Calculated properties

Task: estimate the r²SCAN result for Ag1 As1 Pt1 S2 (space group Cmc2<sub>1</sub>).
Answer: n(Ag 4d) per atom summed over filled states 9.8, normalized first moment of the occupied Ag 4d projected density of states about the VBM -3.77 eV, n(Pt 5d) per atom summed over filled states 8.6, normalized first moment of the occupied Pt 5d projected density of states about the VBM -4.63 eV, n(As 4s) per atom summed over filled states 1.7 and normalized first moment of the occupied As 4s projected density of states about the VBM -12.00 eV

Q: What does r²SCAN give for Fe2 Pt1 Rh1 (space group Pmmm)?
A: The avg. Bader charge (Fe) is 0.74 e, the avg. Bader charge (Rh) is -0.59 e and the avg. Bader charge (Pt) is -0.90 e.